rVV10 run on trigonal HfTi4S4Se6 (No. 156), -3.6% uniaxial strain along [1-100], other dimensions held finished: N(E) within ~0.4 eV of EF = 0.358 states/eV per atom, strain energy per atom = 10.64 meV atom⁻¹, uniaxial tensile stress (negative in compression) = -4.383 GPa
BLYP run on cubic La6Sn2ON (No. 225) finished: N(E) within ~0.4 eV of EF = 0.922 states/eV per atom, E_mix (ref. La3SnO and La3SnN, both Pm-3m) = -10.98 meV atom⁻¹
r2SCAN+D3(BJ) run on monoclinic HfReSn2S8 (No. 12) finished: N(E) within ~0.4 eV of EF = 0.467 states/eV per atom
DFT-LDA run on In5B2NSb6 (R3m) finished: N(E) within ~0.4 eV of EF = 0.228 states/eV per atom
LDA (VWN) run on trigonal Pt5S3Se5Te2 (No. 156), at 6 GPa finished: N(E) within ~0.4 eV of EF = 0.293 states/eV per atom
DFT (PBEsol) run on monoclinic Zn2HgGe3As6 (No. 5) finished: N(E) within ~0.4 eV of EF = 0.144 states/eV per atom, arithmetic mean of the Voigt and Reuss shear moduli = 30.33 GPa, polycrystalline Young's modulus (Hill) = 78.75 GPa, Poisson's ratio from the Hill-averaged bulk and shear moduli = 0.298, longitudinal wave velocity of the polycrystalline aggregate = 4.218 km/s, transverse sound velocity vt of the polycrystalline aggregate = 2.261 km/s
WC run on cubic HgO2 (No. 205), at 10 GPa finished: N(E) within ~0.4 eV of EF = 0.259 states/eV per atom
DFT (PBEsol) run on tetragonal Zr2Ti4CuAgN2 (No. 139) finished: N(E) within ~0.4 eV of EF = 0.782 states/eV per atom, arithmetic mean of the Voigt and Reuss shear moduli = 90.35 GPa, polycrystalline Young's modulus (Hill) = 230.8 GPa, highest Γ-point phonon frequency of the simulation cell = 661.3 cm^-1, Poisson's ratio from the Hill-averaged bulk and shear moduli = 0.277, longitudinal wave velocity of the polycrystalline aggregate = 6.723 km/s
SCAN run on cubic AuSn (No. 225) (remark: doubtful) finished: N(E) within ~0.4 eV of EF = 0.488 states/eV per atom
DFT-LDA run on tetragonal IrRuO4 (No. 113), 2 + 2 superlattice finished: N(E) within ~0.4 eV of EF = 0.464 states/eV per atom
r2SCAN+SOC run on Sc2BiS (C2/m) finished: N(E) within ~0.4 eV of EF = 0.517 states/eV per atom
DFT (PBEsol) run on monoclinic Ta10NiPt (No. 12) finished: N(E) within ~0.4 eV of EF = 0.903 states/eV per atom, arithmetic mean of the Voigt and Reuss shear moduli = 74.19 GPa, polycrystalline Young's modulus (Hill) = 200.2 GPa, highest Γ-point phonon frequency of the simulation cell = 191.3 cm^-1, Poisson's ratio from the Hill-averaged bulk and shear moduli = 0.349, longitudinal wave velocity of the polycrystalline aggregate = 4.344 km/s
revTPSS run on orthorhombic PdPtSn2 (No. 31) finished: N(E) within ~0.4 eV of EF = 0.280 states/eV per atom
DFT-LDA run on orthorhombic Ca6Mg3AgAu2 (No. 65) finished: N(E) within ~0.4 eV of EF = 0.705 states/eV per atom, E_mix (ref. Ca2MgAu and Ca2MgAg, both P4/mmm) = -1.113 meV atom⁻¹
r2SCAN+D3(BJ) run on orthorhombic In3GaPSb3 (No. 38) finished: N(E) within ~0.4 eV of EF = 0.093 states/eV per atom
v2-sregTM run on In5GaS8 (I-4), +2% uniaxial strain along [110] finished: N(E) within ~0.4 eV of EF = 0.260 states/eV per atom